First-principles data

oxygen interstitial near the heterointerface of an amorphous HfO2 film on amorphous InGaZnO4, 0.8 Å into the amorphous InGaZnO4 from interface 2, bonded to 1 Hf + 1 In + 1 O at charge +1, bonded to 1 Ga + 2 Hf at charge -2 by TASK (remark: one site in one model; shallow levels aren't counted; includes a wider rearrangement of the stack) -> q(EF = E_VBM), a-InGaZnO4 1 e, most stable charge state when EF lies at the CBM of a-InGaZnO4 -2 e
gaseous CBr, name: bromomethylidyne radical by binary-encounter-Bethe (BEB) theory on G0W0 levels//ωB97X-D3(BJ) (remark: not checked against measurements) -> electron-impact ionization rate constant (Maxwellian EEDF, Te = 2 eV) 1.8e-16 m³/s, electron-impact ionization rate constant (Maxwellian EEDF, Te = 3 eV) 1.4e-15 m³/s, electron-impact ionization rate constant (Maxwellian EEDF, Te = 5 eV) 9.1e-15 m³/s, electron-impact ionization rate constant (Maxwellian EEDF, Te = 10 eV) 4.5e-14 m³/s
monoclinic ZrO2, Zr_{i}, net spin 1 μB at charge +1 and 0 μB at charge 0 by r²SCAN -> ΔQ (+1/0) 1.69 amu^½ Å, maximum ionic displacement between the +1 and 0 charge states 0.13 angstrom
antipolar orthorhombic (Pbca) Hf0.5Zr0.5O2 with Al on 6.25% of the cation sites and W on 3.12% of the cation sites, stress-free, one quasi-random Zr15Hf14Al2WO64 cell by HSE06 on r2SCAN+rVV10 geometries (remark: not checked against measurements) -> E − E_Pca2_1 10.6 meV per formula unit
an NbOI2-type monolayer of TaOClBr (Cl and Br on alternate bridges, with the metals paired across Cl), relaxed from a polar start by GGA-PBEsol (remark: not checked against measurements; it has no polar well) -> lattice constant along the metal-oxygen chain axis 3.842 angstrom, lattice constant along the halide-bridged axis 6.796 angstrom, thickness from atomic positions (z_max − z_min) 3.89 angstrom, metal–metal dimerization (long minus short M–M distance across the halogen bridges) 0.993 angstrom
cubic SrTiO3 (Pm-3m) with Cl/(Cl+O) = 2.08% (1.0×10²¹ cm⁻³), periodic array of neutral dopants, at the undoped r2SCAN lattice, no spin-orbit coupling by LAK on r2SCAN geometries (remark: not checked against measurements; forms that distort the whole host were lower) -> relative band velocity at EF (doped/undoped, with the dopant-array band-folding correction) 0.99, Bloch spectral weight of the unfolded band at the Fermi level EF 95 %, Cl-projected weight of the band at EF 0.1 %, replaced-atom character of the undoped band at the Fermi surface 0.0 %
cubic Y2O3 (space group Ia-3, #206), bixbyite-type structure, in tension along [110], other stresses relaxed by r²SCAN (remark: this method missed its lab check) -> ideal strength in tension (first peak of the true stress vs. strain curve) 19.0 GPa, ideal strength to Young's modulus ratio 0.107
glassy InGaZnO4, O atom (bonded to 2 In and 2 Zn; 2.99 Å from the defect) at an O vacancy with one H 4.1 Å away (charge -1; as H on metal; the missing O was bonded to 2 Ga and 1 Zn; the metals nearest to the vacant site are In at 2.0 Å, In at 2.1 Å, In at 2.4 Å, Ga at 2.8 Å and Ga at 3.5 Å) by LAK on r2SCAN geometries (remark: such values missed their lab check; a learned potential made the glass; it may ionize in a larger cell; metals trap two of the electrons, and in HSE06 such forms are almost never as stable as charge +1) -> electric quadrupole coupling constant C_Q of the O-17 nucleus -3.35 MHz
t-phase Hf0.25Zr0.75O2 (P42/nmc) with 6.25% Mg (cation-site basis) and 3.12% compensating O vacancies (O-site basis), stress-free, one quasi-random Zr23Hf7Mg2O62 cell by r2SCAN+rVV10 (remark: not checked against measurements) -> theoretical band gap Eg (counting any defect levels) 4.60 eV
hexagonal NbN (space group P-6m2, #187), vacancy-mediated Hf diffusion, on Nb's site, paired with a vacancy of Nb by RPBE on r2SCAN geometries (remark: not checked against measurements) -> Eb(solute–vacancy), with Eb > 0 for attraction 0.34 eV
gas-phase dissociation MgCp(CF3)⁺ → MgCp⁺ + CF3 by ωB97M-V//ωB97X-D3(BJ) (remark: not checked against measurements) -> reaction energy for dissociation at 0 K 0.66 eV
m-HfO2, In_{Hf}–Ta_{Hf}, charge 0 by r²SCAN -> Bader charge on a single Hf atom at 4.5 Å from the defect centre 2.65 e
amorphous ternary oxide containing gallium and zinc in a mole ratio of 5 to 1, O atom (bonded to 2 Ga and 1 Zn; 1.94 Å from the defect) at interstitial H (charge -1; as a hydroxyl; nearest metals Ga at 2.5 Å, Zn at 2.5 Å, Ga at 2.6 Å, Ga at 2.7 Å and Ga at 2.9 Å) by HSE06 on r2SCAN geometries (remark: such values missed their lab check; a learned potential made the glass; metals trap two of the electrons) -> electric quadrupole coupling constant C_Q of the O-17 nucleus 5.18 MHz
gaseous SbCl3(OMe2), name: trichloro(dimethyl ether)antimony by ωB97M-V without VV10//ωB97X-D3(BJ) (remark: not checked against measurements) -> static electronic polarizability (αxx + αyy + αzz)/3 17.4 Å3
Al(N(CH3)2)3 adsorbed on Al-terminated RuAl(100) precovered with 11.2 F per nm², 1.61 nm² cell by optB88-vdW//rev-vdW-DF2 (remark: the same calculation in rev-vdW-DF2 missed its lab check on clean surfaces; the layer rearranges into a higher form than its reference, and a lower one may exist; the search may have missed a lower arrangement of the layer; it binds differently on the clean surface) -> shift in adsorption energy vs. the clean surface (positive if weaker) -0.40 eV
aqueous-phase H2PO4⁻ attack cleaving the Si–O linkage of a Si(OH)3-OAs(OH)2 cluster representing arsenic-doped oxide, 3 further explicit waters, etchant at 1 mol/L, associative path by ωB97M-V/SMD//B3LYP-D4 (remark: this method missed its lab check) -> electronic energy of the reactant complex relative to the isolated reactants -61.3 kJ mol⁻¹, ΔE‡_el (separated reactants → TS1, Si-O bond formation) -29.5 kJ mol⁻¹, electronic energy of the adduct intermediate relative to the separated reactants -36.4 kJ mol⁻¹, relative electronic energy of transition state 2 (Si-O scission and H transfer, separated reactants as zero) -2.5 kJ mol⁻¹, electronic energy ΔE of the product complex referenced to the free reactants -64.9 kJ mol⁻¹